First-principles data

## clean Si(100)-p(2×2) with buckled dimers, etch step COF2(g) → COF (on 2 Si) + F (on 1 Si) (COF2 breaking its C-F bond), 1.18 nm² cell
r2SCAN+rVV10 results
remark: not checked against measurements; the path starts from an adduct; the saddle covers only a later part of the step; the saddle covers only part of the step
energy barrier for the back reaction: 1.94 eV